Simulation summary

TiSiC2 [P-4m2] / PET-MAD-S 1.6 (machine-learned potential) / lowest optical phonon frequency at Γ (imaginary shown as negative) 294.5 cm-1
CsYIn2Br3Cl3 [P1] / MS1 (remark: doubtful) / hole effective mass m_h* harmonically averaged over directions 1.895 mₑ
Lu2GeMoO8 [I-4] / WC (remark: doubtful: it includes the strain energy of another functional's geometry) / E_f -2.68 eV atom⁻¹
antiperovskite La3InO, uniaxial [110] strain of +1.5% / r2SCAN meta-GGA (remark: without LO-TO splitting) / ω_max(Γ) 333 cm-1
RbSiH2 [C2] / HSE06 hybrid DFT / calculated energy gap 2.86 eV
InGa2AlP4 [P-42m], (001) in-plane biaxial strain of +0.5% / GGA-PBEsol (remark: without LO-TO splitting) / ω_max(Γ) 418 cm-1
BeCd3Te4 [P3m1] / SCAN0 / calculated smallest valence-to-conduction band gap at the same k-point 2.585 eV
ditantalum silicide (Ta2Si) [P-3m1], (10-10) in-plane biaxial strain of -1% / HISS / average DOS within approximately ±0.2 eV of the Fermi level 0.223 states/eV per atom / average electron speed at the Fermi level 5.065 10⁵ m/s / elastic strain energy 0.911 meV per atom / ⟨σ_∥⟩ (tension positive) -1.258 GPa
Cs3AuI2 [I4/mmm] / PBEsol+D3 / V/N 48.7 Å^3/atom
Zn4Si3GeN8 [P1], at 6 GPa / r2SCAN meta-GGA (remark: without LO-TO splitting) / ω_max(Γ) 946 cm-1
face-centered cubic palladium, (110) in-plane biaxial strain of -0.8% / HSE06 hybrid DFT / average DOS within approximately ±0.2 eV of the Fermi level 1.507 states/eV per atom / average electron speed at the Fermi level 3.770 10⁵ m/s / elastic strain energy 1.076 meV per atom / ⟨σ_∥⟩ (tension positive) -1.533 GPa
Ti2In [P6_3/mmc] / PET-OMAD-S (machine-learned potential) (remark: without LO-TO splitting) / ω_max(Γ) 265 cm-1
GaAl2BAs4 [Pmm2] / GGA-PBEsol / lowest optical phonon frequency at Γ (imaginary shown as negative) 69.33 cm-1
CaGa2SiN4 [I-42m], at a pressure of 12 GPa / r2SCAN+D3(BJ) (remark: without LO-TO splitting) / ω_max(Γ) 923 cm-1
WNi3 [Pm-3n] / SevenNet-l3i5 (machine-learned potential) / E_f -0.02 eV atom⁻¹
Li6AsP [P-6m2] / HSE06 hybrid DFT / V/N 15.1 Å^3/atom